At the GGA-PBE level, a (100) slab of orthorhombic PdSe2 (t_film = 12.6 Å) shows a γ_surf of 0.2 J m⁻².